When Mn2Co4SiGe (space group No. 123) is calculated with SevenNet-0 (machine-learned potential), the bulk modulus is 192 GPa.
We ran MACE-MPA-0 (machine-learned potential) on CoIn2Si2 (space group No. 12) and found that its bulk modulus is 79 GPa.